Computed values

tetragonal Li2CdTiO4 (112) [I-42m, no. 121] by DFT (r2SCAN) -> specific surface energy 1.08 J m⁻²
Ag2SiTe2Se [Cmc21], (010) surface by DFT (r2SCAN) -> specific surface energy 0.20 J m⁻²
monoclinic CuNpS2 (001) [P2_1/c, no. 14] by DFT (r2SCAN) -> specific surface energy 0.68 J m⁻²
monoclinic AgCuAl2Te2Se2 (110) [C2, no. 5] by r2SCAN+rVV10 -> specific surface energy 0.43 J m⁻²
orthorhombic BaHf4N6 (001) [Cmcm, no. 63] by r2SCAN+rVV10 (remark: may be polar) -> specific surface energy 1.65 J m⁻²
PrPtIn [P-62m], (20-21) surface by DFT (r2SCAN) -> specific surface energy 1.11 J m⁻²
Mg6GaGe2 [P-62m], (21-31) surface by r2SCAN+rVV10 -> specific surface energy 0.92 J m⁻²
rhombohedral Mg3HgTe4 (11-20) [R3m, no. 160] by r2SCAN+rVV10 -> specific surface energy 0.42 J m⁻²
monoclinic LiSrMgSiN3 (110) [C2/m, no. 12] by DFT (r2SCAN) -> specific surface energy 1.16 J m⁻²
orthorhombic Ca2Au3Ga2 (041) [Cmcm, no. 63] by DFT-PBEsol -> specific surface energy 0.96 J m⁻²
Ag2HgGeTeSe3 [P1], (010) surface by DFT (r2SCAN) -> specific surface energy 0.24 J m⁻²
BiNb2O6F [Imma], (100) surface by DFT (r2SCAN) (remark: perhaps lowered by a distortion) -> specific surface energy 0.70 J m⁻²
tetragonal TaNb2B2 (221) [P4/mbm, no. 127] by DFT (r2SCAN) -> specific surface energy 3.37 J m⁻²
Hg2SeS [P-4m2], (001) surface by DFT (r2SCAN) -> specific surface energy 0.16 J m⁻²
LaMn4Al8 [I4/mmm], (111) surface by DFT (r2SCAN) -> specific surface energy 1.43 J m⁻²
orthorhombic BaCa2UN4 (101) [Fmm2, no. 42] by DFT (r2SCAN) (remark: may be polar) -> specific surface energy 0.70 J m⁻²
trigonal HfVBr6 (10-10) [P-31m, no. 162] by r2SCAN+U -> specific surface energy 0.03 J m⁻²
orthorhombic LiMg3Hg (151) [Cmcm, no. 63] by DFT (r2SCAN) -> specific surface energy 0.73 J m⁻²
Cu5Si2 [Cmcm], (131) surface by r2SCAN+rVV10 -> specific surface energy 1.33 J m⁻²
MgNi2F6 [P42/mnm], (100) surface by r2SCAN+U -> specific surface energy 0.87 J m⁻²
Ga2GeO5 [P-1], (100) surface by r2SCAN+rVV10 -> specific surface energy 1.15 J m⁻²
orthorhombic dicesium disulfide (101) [Immm, no. 71] by DFT (r2SCAN) -> specific surface energy 0.17 J m⁻²
CuPN2 [I-42d], (101) surface by r2SCAN+rVV10 (remark: may be polar) -> specific surface energy 2.04 J m⁻²
matlockite lead chloride fluoride (001) by r2SCAN+rVV10 -> specific surface energy 0.28 J m⁻²